{"formula": "(NH4)3CsSn4F12 (0 0 1) surface", "sg": "P1", "xc": "r2SCAN", "surface energy per unit area [J/m²]": 0.17}
{"formula": "Ba4Sb2Te (2 2 -1) surface", "sg": "Cc", "xc": "r2SCAN+rVV10", "surface energy per unit area [J/m²]": 0.62}
{"formula": "RbKSn2O3 (10-17) surface", "sg": "R-3m", "xc": "r2SCAN", "surface energy per unit area [J/m²]": 0.41}
{"formula": "CaTe2O5 (1 1 0) surface", "sg": "P21/c", "xc": "r2SCAN", "surface energy per unit area [J/m²]": 0.41}
{"formula": "NiTe3 (1 0 1) surface", "sg": "P2/m", "case": "treated as non-magnetic", "xc": "r2SCAN+rVV10", "surface energy per unit area [J/m²]": 0.38}
{"formula": "Re3Ir4 (0001) surface", "sg": "P63/m", "xc": "r2SCAN", "surface energy per unit area [J/m²]": 2.94}
{"formula": "Zr2Co3Ga (11-23) surface", "sg": "P63/mmc", "case": "treated as non-magnetic", "xc": "PBEsol", "surface energy per unit area [J/m²]": 2.34}
{"formula": "Li8BaPt4 (1 0 0) surface", "sg": "I4/mmm", "xc": "r2SCAN", "surface energy per unit area [J/m²]": 0.81}
{"formula": "TmCu3I6", "sg": "P-31m", "case": "(10-12) surface", "xc": "r2SCAN", "surface energy per unit area [J/m²]": 0.16}
{"formula": "calcium nickel nitride (0 0 1) surface", "sg": "P42/mmc", "case": "treated as non-magnetic", "xc": "r2SCAN", "surface energy per unit area [J/m²]": 1.45}
{"formula": "ScPtAs (1 0 0) surface", "sg": "F-43m", "xc": "r2SCAN", "surface energy per unit area [J/m²]": 1.33}
{"formula": "Ni2Pd4Cu3In3 (0 0 1) surface", "sg": "P4/mmm", "xc": "r2SCAN", "surface energy per unit area [J/m²]": 1.18}
{"formula": "CaTaO3", "sg": "Pnma", "case": "(001) surface", "xc": "r2SCAN", "surface energy per unit area [J/m²]": 1.19}
{"formula": "CoCuBeSi (1 1 0) surface", "sg": "F-43m", "xc": "r2SCAN", "surface energy per unit area [J/m²]": 1.50}
{"formula": "Eu3(BO3)2 (2 0 -1) surface", "sg": "C2/c", "xc": "r2SCAN", "surface energy per unit area [J/m²]": 0.62}
{"formula": "ordered GaSb0.2As0.8 (0 0 1) surface", "sg": "P21", "xc": "r2SCAN+rVV10", "surface energy per unit area [J/m²]": 0.72}
{"formula": "Sr4Cu2ScInO6Se2 (1 1 -1) surface", "sg": "P21/m", "xc": "r2SCAN", "surface energy per unit area [J/m²]": 0.82}
{"formula": "CaSc4InN3 (0 1 0) surface", "sg": "Cmcm", "xc": "r2SCAN", "surface energy per unit area [J/m²]": 0.35}
{"formula": "Sc6GeN5 (0 0 1) surface", "sg": "P4mm", "xc": "r2SCAN", "surface energy per unit area [J/m²]": 0.32}
{"formula": "Sm4Re3Al5", "sg": "Amm2", "case": "(001) surface", "xc": "r2SCAN", "surface energy per unit area [J/m²]": 1.41}
{"formula": "W18C19", "sg": "P-6", "case": "(10-10) surface", "xc": "r2SCAN", "surface energy per unit area [J/m²]": 2.89}
{"formula": "MgBeSn2P4 (1 0 1) surface", "sg": "I-4", "xc": "r2SCAN", "surface energy per unit area [J/m²]": 0.79}
{"formula": "Hg4Be3SnTe8", "sg": "P-4", "case": "(102) surface", "xc": "r2SCAN+rVV10", "surface energy per unit area [J/m²]": 0.23}
{"formula": "Tl2Mg12Cd4InAlSe18", "sg": "Pm", "case": "(001) surface", "xc": "r2SCAN", "surface energy per unit area [J/m²]": 0.20}
{"formula": "Li2MgSnSe4", "sg": "I-42m", "case": "(101) surface", "xc": "r2SCAN+rVV10", "surface energy per unit area [J/m²]": 0.58}
{"formula": "K2BeH4", "sg": "Pnma", "case": "(102) surface", "xc": "r2SCAN", "surface energy per unit area [J/m²]": 0.33}
{"formula": "Ta6Ga2Ge9As (0 0 1) surface", "sg": "C2", "xc": "r2SCAN", "surface energy per unit area [J/m²]": 1.36}
{"formula": "AgMg2AlS4 (1 1 0) surface", "sg": "I-4", "xc": "r2SCAN", "surface energy per unit area [J/m²]": 0.73}
{"formula": "La2Ni2Se (0001) surface", "sg": "R-3m", "xc": "r2SCAN", "surface energy per unit area [J/m²]": 1.01}
{"formula": "Zr2Se3 (0 0 1) surface", "sg": "C2/m", "xc": "r2SCAN", "surface energy per unit area [J/m²]": 0.56}
{"formula": "Ti18Al5Sn7N9 (0 0 1) surface", "sg": "Cm", "xc": "r2SCAN", "surface energy per unit area [J/m²]": 0.46}
{"formula": "CsNbTeO6 (1 0 3) surface", "sg": "P4122", "xc": "r2SCAN", "remark": "may be polar", "surface energy per unit area [J/m²]": 1.16}